Computed values

MgCuZn2Se4 (magnesium copper zinc selenide) in I-42m; PBEsol; B0 62 GPa
La-Cu-Pd-Au compound LaCuPdAu in Pmmm; r²SCAN; calculated density 10.53 g cm⁻³; avg. NN distance rNN 2.906 Å; unit cell dimension a 3.923 Å; lattice constant b 4.289 Å; c-axis lattice parameter 4.741 Å; average Cu-site bond length (12 nearest neighbors) 3.060 Å
ZnPtAs (zinc platinum arsenide) in F-43m, in the unit cell of MgPtAs; N12; mean density of states in a window of roughly ±0.2 eV centred on EF 0.396 states/eV per atom; mean Fermi velocity ⟨vF⟩ 7.481 10⁵ m/s; intraband plasma frequency ωp (isotropic average) 5.891 eV; mean ρ0 × λ over crystal directions 11.45 10⁻¹⁶ Ω m²
RbK3Ag4Se4 (rubidium potassium silver selenide) in I4mm; HSE06; E_f -0.8 eV/atom